DFT results

1. CuAl2PN4 (230) (space group Pc, #7): DFT-r2SCAN (remark: may be polar) surface energy γ 2.13 J m-2
2. Sc3Rh3SiP2 (space group P-62m): DFT-r2SCAN bulk modulus B 174 GPa
3. AlSi2Bi (space group I4/mmm): r²SCAN+rVV10 formation enthalpy 0.38 eV atom⁻¹
4. Fe7Co3Al10 (106) (space group P2/m, #10): DFT-PBEsol surface energy γ 2.27 J m-2
5. BaY2SnSe6 (space group P21/m, #11): DFT-r2SCAN crystal density 5.36 g cm⁻³, formation energy with respect to competing phases 62 meV per atom, crystal binding energy relative to isolated atoms 4.56 eV atom⁻¹
6. Zr2VCrAs2 (space group Pmc21, #26): DFT-r2SCAN bulk modulus B 135 GPa
7. Tl4Ca3O9 (space group Cm): DFT-r2SCAN formation enthalpy -1.71 eV atom⁻¹
8. PtAlNbO6 (space group Pbcn, #60): DFT-r2SCAN atomic volume 10.3 Å3/atom